{"compound": "CuGaI₄", "space_group": "I4̄, tetragonal", "method": "DFT-r2SCAN", "remark": "signs depend on the cell's orientation", "second-harmonic coefficient (d14) [pm/V]": -20.0, "second-harmonic coefficient (d31) [pm/V]": 13.9}
{"compound": "Sr4ZrN4", "space_group": "P-1", "method": "HSE06 + spin-orbit coupling", "undoped Seebeck coefficient (900 K) [μV/K]": -834}